{"compound": "Sc2TiO", "space_group": "Cmmm", "method": "HSE06", "theoretical band gap [eV]": 0.00}
{"compound": "AgHg2ScSe4", "space_group": "I-42m", "method": "PBEsol", "remark": "doubtful", "average high-frequency dielectric constant": 9.682, "mean long-wavelength refractive index": 3.111}
{"compound": "BeZn2STe2", "space_group": "P63mc", "method": "PBEsol+D3(BJ)", "effective mass of electrons [m_e]": 0.17}
{"compound": "Sr3PbTe4", "space_group": "P4/mmm", "method": "PBEsol", "direction-averaged hole mass mh (harmonic mean) [m_e]": 0.207, "Hill-averaged shear modulus GH [GPa]": 21.73, "modulus of elasticity (Hill average) [GPa]": 54.67, "C11 [GPa]": 66.83, "C12 [GPa]": 37.13}
{"compound": "Ba2LuO3Cl", "space_group": "P4/nmm", "method": "r2SCAN", "direction-averaged hole mass mh (harmonic mean) [m_e]": 1.511}
{"compound": "AgAlTe2", "space_group": "I-42d", "method": "PET-OMat-S (machine-learned potential)", "Tr(κL)/3 at room temperature [W/mK]": 1.439, "lattice thermal conductivity perpendicular to the c axis at room temperature [W/mK]": 1.482, "lattice thermal conductivity κL along c at room temperature [W/mK]": 1.353, "directionally averaged lattice thermal conductivity at room temperature without isotope scattering [W/mK]": 1.443}
{"compound": "HfZnGa2", "space_group": "P4/mmm", "system": "keeping the TiZnGa2 lattice", "method": "r2SCAN", "basal-plane ρλ [10⁻¹⁶ Ω m²]": 13.66, "ρ0 × λ (∥ c) [10⁻¹⁶ Ω m²]": 12.80}
{"compound": "Zr3AlC", "space_group": "Pm-3m", "method": "OFR2", "average DOS within approximately ±0.2 eV of the Fermi level [states/eV per atom]": 0.450}